Simulation summary

compound & case & functional & remark & result \\
\hline
a-SiOCN containing 11 at.% H (Si$_{40}$O$_{40}$N$_{18}$C$_{10}$H$_{14}$ cell) & one N2 molecule, at one cell's bottleneck, in a ring of 7 Si, 2 N and 5 O atoms, centred 1.76 Å from the nearest atom of the undisturbed glass, closest contact N to O 2.38 Å, at the transition state & r2SCAN+rVV10 & the glass is a bond-switching model; for the intact gas, which may also react with the glass & total Bader charge of the molecule -0.04 e; internuclear distance of the molecule's bond 1.112 Å; largest atomic displacement u$_{max}$ (glass atoms only) 1.42 Å; energy cost of deforming the glass 0.96 eV \\
CH3CHCHC(CH3)O adsorbed on Al/Ni-terminated NiAl(110) & - & rev-vdW-DF2 & - & change in zero-point vibrational energy (ZPVE) upon adsorption 0.01 eV; adsorbate net charge from Bader charge analysis -1.23 e; ΔΦ (after minus before adsorption) at one adsorbate per 0.94 nm² -0.78 eV; upper end of the adsorbate's harmonic vibrational spectrum 3009 cm^-1 \\
Al(CH$_3$CH(CH$_2$)CH$_3$)3Cl(ad) → Al(CH$_3$CH(CH$_2$)CH$_3$)3(ad) + Cl(ad) on Al$_3$Ti(110) (Al-terminated) & - & harmonic transition-state theory on rev-vdW-DF2 & this method missed its lab check on barriers; only an estimate, as no saddle converged & lg(k$_{fwd}$/s⁻¹) at 200 °C 7.5; lg(k$_{fwd}$/s⁻¹) at 300 °C 8.5; lg(k$_{fwd}$/s⁻¹) at 400 °C 9.2; log10 of the reverse rate constant in s⁻¹ at 300 °C, per site at unit coverages 9.8 \\
Ta at the Σ3 (111)[1-10] symmetric tilt grain boundary (coherent twin) in fcc Cu & 1.51 solute atoms per nm² & RPBE & the same calculation in r2SCAN missed its lab check; the solute's site lies off the boundary plane & E$_{seg}$ at the most stable site (reference: most stable site in bulk Cu, negative = bound) -0.02 eV \\
aqueous oxidation of the Si-Si bond of SiH2-SiH2 in the ring SiH2(SiH2)3 (a cluster model of amorphous silicon) by HO2⁻ & reactants plus 3 explicit H2O, etchant conc. 1 M, multistep oxidative route & r2SCAN-D4/SMD//B3LYP-D4 & this method missed its lab check & free energy of the product complex with respect to the isolated reactants at 25 °C -533.7 kJ mol⁻¹ \\
gas-phase dissociative electron attachment e⁻ + MeSH → SMe + H⁻ & parent molecule: methanethiol & r2SCAN-D4//ωB97X-D3(BJ) & not checked against measurements & E$_{th}$ (thermochemical, 0 K) 2.87 eV \\
[Ni(C$_2$H$_7$NO)$_2$(H$_2$O)$_2$]2+ in water & octahedral, triplet, ligand bound by 2 alcohol OH and 2 amine N, protonated at coordinated alcohol O ×2; ligand, in any protonation state: ethanolamine & B3LYP-D4/C-PCM with 12 explicit outer waters & - & mean nickel–amine nitrogen bond length 2.091 Å; mean bond length from Ni to the ligand's alcohol OH 2.145 Å; ⟨r(Ni–OH2)⟩ 2.101 Å; number of solute–H···OH₂ hydrogen bonds to the outer waters 7; number of solute–outer water hydrogen bonds with the solute as acceptor 3 \\
amorphous In-Ga mixed oxide with a molar In-to-Ga ratio of 1:1 & Ga atom (neighbours O at 1.85, 1.86 and 1.87 Å; nearest metal In at 3.02 Å; 1.77 Å from the defect) with the most spin in its sphere at an O vacancy holding one H (charge 0; as H on metal; the missing O was bonded to 3 Ga; nearest metals Ga at 1.8 Å, In at 2.0 Å, Ga at 2.7 Å, Ga at 3.3 Å and Ga at 3.4 Å) & r2SCAN meta-GGA & not checked against measurements; a learned potential made the glass; this method's Ga and In couplings were 30 to 70% too small in two measured radicals; the isotropic part lacks core polarization; this form is never the stable one in HSE06 & isotropic hyperfine parameter for ⁶⁹Ga 1492 MHz; smallest-magnitude principal component of the ⁶⁹Ga HFC tensor 1424 MHz; principal value of A(⁶⁹Ga) with the second-largest magnitude 1426 MHz; ⁶⁹Ga hyperfine coupling A$_{zz}$ (largest-magnitude principal value) 1625 MHz \\